DFT results

| Crystal | Symmetry | Theory | Result |
|---|---|---|---|
| Fe₄PdPt₅ | P4/mmm, #123 | r²SCAN | bulk resistivity times mean free path along the axis where the product is largest 50.9 ×10⁻¹⁶ Ω m² |
| MnNi₆Ga₅ | Cmmm, #65 | r²SCAN | bulk resistivity times mean free path along the axis where the product is largest 15.1 ×10⁻¹⁶ Ω m² |
| Na3MnV2Se6 | C2/m | r²SCAN | bulk resistivity times mean free path along the axis where the product is largest 286 ×10⁻¹⁶ Ω m²; transport spin polarization Pt 100 % |
| Au₄Ga₃Sn₃ | P3m1, #156 | r²SCAN | bulk resistivity times mean free path along the axis where the product is largest 20.7 ×10⁻¹⁶ Ω m² |
| YSc₂Pd₂ | P4/mbm, #127 | r²SCAN | bulk resistivity times mean free path along the axis where the product is largest 28.8 ×10⁻¹⁶ Ω m² |
| RhPdP | P4/nmm, #129 | r²SCAN | bulk resistivity times mean free path along the axis where the product is largest 37.8 ×10⁻¹⁶ Ω m² |
| Zr₂CuSb₃ | P4̄m2, #115 | r²SCAN | bulk resistivity times mean free path along the axis where the product is largest 56.5 ×10⁻¹⁶ Ω m² |
| La₂PtAgGe₄ | Amm2, #38 | r²SCAN | bulk resistivity times mean free path along the axis where the product is largest 33.2 ×10⁻¹⁶ Ω m² |
| Ta₂CAs | P6₃/mmc, #194 | r²SCAN | bulk resistivity times mean free path along the axis where the product is largest 13.8 ×10⁻¹⁶ Ω m² |
| BaRuIn₂Ga | P4/mmm, #123 | r²SCAN | bulk resistivity times mean free path along the axis where the product is largest 27.3 ×10⁻¹⁶ Ω m² |
| CaFeB₄ | Cmmm, #65 | r²SCAN | bulk resistivity times mean free path along the axis where the product is largest 540 ×10⁻¹⁶ Ω m² |
| Ti₅Rh₄In | P4/mmm, #123 | r²SCAN | bulk resistivity times mean free path along the axis where the product is largest 43.4 ×10⁻¹⁶ Ω m² |
| Y2Rh3CuSi4 | P-4m2 | r²SCAN | bulk resistivity times mean free path along the axis where the product is largest 28.3 ×10⁻¹⁶ Ω m² |
| Ba2PdGa7 | P-4m2 | r²SCAN | bulk resistivity times mean free path along the axis where the product is largest 29.4 ×10⁻¹⁶ Ω m² |
| Mg2Au8Ga | Immm | r²SCAN | bulk resistivity times mean free path along the axis where the product is largest 17.9 ×10⁻¹⁶ Ω m² |
| YbAg | Pnma, #62 | r²SCAN | bulk resistivity times mean free path along the axis where the product is largest 22.0 ×10⁻¹⁶ Ω m² |
| HfZr9Al2 | P4/mmm | r²SCAN | bulk resistivity times mean free path along the axis where the product is largest 25.8 ×10⁻¹⁶ Ω m² |
| SmNi₂Sb₂ | P4/nmm, #129 | r²SCAN | bulk resistivity times mean free path along the axis where the product is largest 27.6 ×10⁻¹⁶ Ω m² |
| Mn₂Fe₃Ga₃ | Pmmm, #47 | r²SCAN | bulk resistivity times mean free path along the axis where the product is largest 15.9 ×10⁻¹⁶ Ω m²; transport spin polarization Pt 66 % |
| Hf₂AlSi | P2₁/m, #11 | r²SCAN | bulk resistivity times mean free path along the axis where the product is largest 26.1 ×10⁻¹⁶ Ω m² |
| CoNi₂ | C2/m, #12 | r²SCAN | bulk resistivity times mean free path along the axis where the product is largest 9.41 ×10⁻¹⁶ Ω m²; transport spin polarization Pt 61 % |
| V₄Mn₃Ir | Pmmm, #47 | r²SCAN | bulk resistivity times mean free path along the axis where the product is largest 16.6 ×10⁻¹⁶ Ω m²; transport spin polarization Pt 57 % |
| FePd₃Cu₂ | Cmmm, #65 | r²SCAN | bulk resistivity times mean free path along the axis where the product is largest 19.0 ×10⁻¹⁶ Ω m²; transport spin polarization Pt 76 % |
| Ni₈Pt | I4/mmm, #139 | r²SCAN | bulk resistivity times mean free path along the axis where the product is largest 6.21 ×10⁻¹⁶ Ω m²; transport spin polarization Pt 36 % |
| TbRhGe2 | Immm | r²SCAN | bulk resistivity times mean free path along the axis where the product is largest 68.8 ×10⁻¹⁶ Ω m² |
| FeAm4OS6 | P63mc | r²SCAN | bulk resistivity times mean free path along the axis where the product is largest 87.5 ×10⁻¹⁶ Ω m²; transport spin polarization Pt 100 % |
| NbRhP | Pnma, #62 | r²SCAN | bulk resistivity times mean free path along the axis where the product is largest 18.4 ×10⁻¹⁶ Ω m² |
| SrCuAgSb2 | I-4m2 | r2SCAN+rVV10 | bulk resistivity times mean free path along the axis where the product is largest 26.3 ×10⁻¹⁶ Ω m² |
| Ti₄NbS₈ | R3̄m, #166 | r²SCAN | bulk resistivity times mean free path along the axis where the product is largest 24.2 ×10⁻¹⁶ Ω m²; transport spin polarization Pt -17 % |
| ScHfIn₆ | P4/mmm, #123 | r²SCAN | bulk resistivity times mean free path along the axis where the product is largest 16.7 ×10⁻¹⁶ Ω m² |
| CoNiPd | I4mm, #107 | r²SCAN | bulk resistivity times mean free path along the axis where the product is largest 13.5 ×10⁻¹⁶ Ω m²; transport spin polarization Pt 49 % |
| YZrSn | P4/nmm | r²SCAN | bulk resistivity times mean free path along the axis where the product is largest 72.4 ×10⁻¹⁶ Ω m²; transport spin polarization Pt 3 % |